DFT results

| crystal | symmetry | system | theory | remark | surface energy γ [J/m2] |
|---|---|---|---|---|---|
| NaSrAs | P-62m | (11-22) surface | DFT (r2SCAN) | perhaps lowered by a distortion | 0.7 |
| Al₂WO₆ | P4₂/mnm | (1 0 1)-oriented surface | r2SCAN+U | - | 1.2 |
| α-tellurium(IV) oxide | - | (1 1 2)-oriented surface | DFT (r2SCAN) | - | 0.5 |
| Li₁₃Zn₁₁N₁₂ | Pmm2 | (0 1 1)-oriented surface | DFT (r2SCAN) | - | 1.1 |
| K₂SeCl₄ | I4/mmm | (1 1 2)-oriented surface | r2SCAN+rVV10 | - | 0.2 |
| IrO3 | Im-3 | (110) surface | DFT (r2SCAN) | - | 0.7 |
| Mg₂WMoN₄ | P6̄m2 | (101̄3)-oriented surface | DFT (r2SCAN) | may be polar | 2.9 |
| Ti₂Au₃N | P3̄m1 | (0001)-oriented surface | DFT (r2SCAN) | - | 1.0 |
| Hf₆AgHg | Pm3̄ | (2 1 0)-oriented surface | r2SCAN+rVV10 | - | 2.2 |
| orthorhombic antiperovskite Ca₃AsN | - | (1 2 1)-oriented surface | DFT (r2SCAN) | - | 0.9 |
| MgZn2Be2Te5 | C2 | (20-1) surface | DFT (r2SCAN) | - | 0.3 |
| La3Mg3Ni2Al | P-62m | (30-31) surface, no spin | DFT (PBEsol) | - | 1.0 |